First-principles data

| compound | functional | segregation energy per defect [eV] | boundary energy [J/m²] | excess volume [Å] |
|---|---|---|---|---|
| O-doped Ru (20-23) GB (interstitial positions 1, 2 and 3 occupied) | PET-MAD (a learned potential) | -1.38 | -0.691 | 0.852 |